First-principles data

compound, case, method, Al-I internuclear distance for the bond formed in going from reactants to products [angstrom], bond order (Mayer) of the Al–I bond formed on going from reactants to products
product complex of the gas-phase ligand exchange SiH2I2 + Al(N(CH3)2)3 → SiH2IN(CH3)2 + Al(N(CH3)2)2I, spin multiplicity 1, ωB97X-D3(BJ), 2.49, 1.16